Simulation summary

When the gas-phase dissociative electron attachment e⁻ + Ru(Me-amd)(CO) → Ru(CO)⁻ + Me-amd (Me-amd: N,N'-dimethylacetamidinato) is calculated with PBE0-D3(BJ)//ωB97X-D3(BJ) (remark: not checked against measurements), the thermochemical onset at 0 K is 2.33 eV.
When tellurium incorporated on the oxygen sublattice in alpha-quartz silica (lowest-energy configuration for each charge state) is calculated with DD-r2SCAN (remark: not checked against measurements), the lowest eigenvalue of the elastic dipole tensor in charge state 0 (positive for lattice expansion) is 6.3 eV, the second-largest principal component of the elastic dipole tensor for charge state 0 (positive if the defect expands the lattice) is 10.6 eV and the P$_1$ in the 0 charge state (elastic dipole principal values ordered P$_1$ ≥ P$_2$ ≥ P$_3$, positive for dilatation of the crystal) is 19.6 eV.
We ran scalar-relativistic r2SCAN on a neutral Se atom interacting with a neutral Tl atom in vacuum (lowest-energy state found, classical scattering from the repulsive branch, Tl incident on Se at rest, as a function of laboratory energy) (remark: not checked against measurements) and found that its elastic stopping cross section at 359 eV is 727 eV Å², its elastic stopping cross section at 1076 eV is 1420 eV Å², its elastic stopping cross section at 3588 eV is 2730 eV Å² and its elastic stopping cross section at 10764 eV is 4480 eV Å².
We ran rev-vdW-DF2 on BH/Rh(111) (slab area 1.01 × 10⁻¹⁴ cm² per cell) and found that its work function at a coverage of 23.8 per nm² is 4.79 eV and its average net Bader charge on each adsorbate at 23.8 nm^-2 is 0.11 e.
We ran RPBE ΔSCF on r2SCAN+rVV10 geometries on a Hf atom (bonded to 4 O, and to Ru of the surface) of intact adsorbed Hf(OMe)4 on bare Ru(0001) surface (areal coverage of 0.99 per square nanometer) (remark: its lab check passed, but had no case like this; its calibration, in a metal, may not carry over; less sure for a transition metal in a compound) and found that its E$_B$(Hf 4f7/2) (E$_F$ = 0, calibrated to one experimental line) is 15.12 eV.
When MoCl5 adsorbed on a full inhibitor layer of acetylacetone (enol) (bound by Hacac + OH* → C5H7O2* + H2O; 2.8 per nm²) on w-CoO(0001) with a bridging OH density of 5.7 × 10¹⁴ cm⁻² (Co native oxide model) (1.40 nm² of surface per supercell) is calculated with transition-state theory on rev-vdW-DF2//r2SCAN+rVV10 (remark: not checked against measurements; a surface atom is drawn up, over an unknown barrier; its electronic state is in doubt; this method nearly closes the oxide's gap; with estimated vibrations), the activation energy of non-dissociative desorption at 400 °C (Arrhenius) is 2.95 eV, the log10 of the first-order rate constant for molecular desorption in s⁻¹ at 250 °C is -10.8, the log10 of the first-order rate constant for molecular desorption in s⁻¹ at 400 °C is -4.4 and the log10 of the first-order rate constant for molecular desorption in s⁻¹ at 550 °C is -0.4.
We ran HSE06 on r2SCAN geometries on an In atom (bonded to 5 O; 2.83 Å from the defect) at interstitial H (charge -1; as H on metal; nearest metals Ga at 1.5 Å, Ga at 2.7 Å, In at 2.8 Å, Ga at 3.0 Å and Ga at 3.0 Å) in amorphous multicomponent oxide with In, Ga and Zn cations in a mole ratio of 1:2:1 (remark: such values missed their lab check, which had only other elements; a learned potential made the glass; usually not the lowest form at this charge; includes a lasting rearrangement of the glass) and found that its nuclear quadrupole interaction constant C_Q(¹¹⁵In) is -246 MHz.
We ran HSE06+D3(BJ) + transition-state theory with a kT/h prefactor on an O vacancy near the interface of amorphous SiO2 on monolayer MoS2 (2.5 Å into the amorphous SiO2 from interface 1, total charge 0, reaction: Si-Si + H2O → Si-OH + H-Si) (remark: one path at one site in one model; the reactants have a lower arrangement; not checked against measurements) and found that its order of magnitude, log10(k/s⁻¹), of the forward rate with zero-point vibrational energy correction at 125 °C is 1.3 and its order of magnitude, log10(k/s⁻¹), of the forward rate with zero-point vibrational energy correction at 400 °C is 6.3.
When one Ti atom on free-standing pristine monolayer 1T-PtSe2 is calculated with RPBE on r2SCAN+rVV10 geometries (remark: the same calculation in r2SCAN+rVV10 missed its lab check), the E$_{ads}$ at the most favorable site, referenced to the isolated atom, positive for binding is 5.44 eV.
When an O atom (bonded to 2 Ga and 1 Zn; 3.85 Å from the defect) at interstitial H (charge +1; as a hydroxyl; nearest metals Zn at 2.4 Å, Ga at 2.4 Å, In at 2.7 Å, Zn at 3.1 Å and In at 3.1 Å) in amorphous multicomponent oxide with In, Ga and Zn cations in a mole ratio of 1:3:2 is calculated with HSE06 on r2SCAN geometries (remark: such values missed their lab check; a learned potential made the glass), the ¹⁷O QCC (C_Q) is 5.60 MHz.
When a C atom (bonded to H, 2 C and Ru, and to Ti of the surface) of intact adsorbed (benzene)(1,3-cyclohexadiene)ruthenium on bare (100) face of TiN (areal coverage of 0.86 per square nanometer) is calculated with RPBE ΔSCF on r2SCAN+rVV10 geometries (remark: not checked against measurements; partly dissociated, with a bond stretched by over 18%), the core-level C 1s binding-energy shift (relative to C bonded to H, 2 C and Ru in gaseous Ru(C6H6)(chd), 1.42, 1.43 and 2.13 Å from its heavy neighbours, after adding the adsorbate-free surface's work function) is -2.08 eV.
When Zr on Al's site in InAl7N8 (Cm) (an ordered alloy, on the 4b site with 4 N neighbours at a mean 1.90 Å) is calculated with r2SCAN with HSE06 band edges + a polaron self-interaction correction (remark: less sure for a partly filled d or f shell; the host's gap may be too narrow; this method missed its lab check), the (0/+1) defect level above the top of the valence band is 3.89 eV and the (0/+1) defect level below the bottom of the conduction band is 0.64 eV.
When the removal of one fluorine atom from an isolated GeF$_3$Br molecule to leave GeF$_2$Br is calculated with B2GP-PLYP-D3(BJ)//ωB97X-D3(BJ) (remark: not checked against measurements), the bond cleavage energy at 0 K is 5.17 eV.
When gaseous VO2 (name: vanadium dioxide) is calculated with ωB97M-V//ωB97X-D3(BJ), the V 3d character of the excess-electron orbital in the relaxed anion is 79 %, the O 2p character of the excess-electron orbital in the relaxed anion is 13 %, the residual weight of the relaxed anion's extra-electron orbital after projecting out the occupied free-atom shells is 8 % and the √⟨r²⟩ of the excess-electron orbital at the anion's equilibrium structure is 1.2 angstrom.
We ran detailed balance with unit sticking on rev-vdW-DF2 on CO$_2$ adsorbed on the Si-terminated (112) surface of tetragonal WSi$_2$ (remark: this method missed its lab check on binding energies) and found that its log10 k$_{des}$ (s⁻¹) at 200 °C is 6.4, its log10 k$_{des}$ (s⁻¹) at 300 °C is 8.2 and its log10 k$_{des}$ (s⁻¹) at 400 °C is 9.4.
We ran r2SCAN on a freestanding nanowire (growth direction [100], diameter 0.58 nm) of cubic rhodium aluminide (#221) (modeled as a periodic Al$_3$Rh$_3$ cell of 6 atoms) (remark: not checked against measurements) and found that its E − E$_{bulk}$ per atom at 0 K is 1.425 eV per atom and its effective surface energy γ$_{eff}$ at 0 K (excess energy per nominal area) is 2.52 J/m^2.